Computed values

## Ge(111), with one Br on each top Ge atom, etch step (*Ge)3GeBr + H(g) → (*Ge)2GeHBr + *Ge• (H• breaking the Ge-Ge back bond), 1.25 nm² cell
HSE06-D3(BJ)//r2SCAN+rVV10 results
remark: its electronic state is in doubt; its k-points omit Γ, so the gap may be too wide
computed Eg of the thin slab with adsorbed products, surface states included: 0.32 eV